Simulation summary

compound, case, theory, remark, binding energy (positive if bound) relative to 2 separate atoms of interstitial F 5.9 Å into the amorphous SiO2 (Fermi level at mid-gap of orthorhombic Hf0.5Zr0.5O2) [eV], binding energy (positive if bound) relative to 2 separate atoms of interstitial F 5.9 Å into the amorphous SiO2 (Fermi level at the CBM of orthorhombic Hf0.5Zr0.5O2) [eV]
O vacancy with added 2 F near the interface of orthorhombic Hf0.5Zr0.5O2(100) on amorphous SiO2, "at a depth of 0.3 Å in orthorhombic Hf0.5Zr0.5O2, measured from interface 1", HSE06 hybrid DFT, one site in one model; not checked against measurements, 4.30, -0.18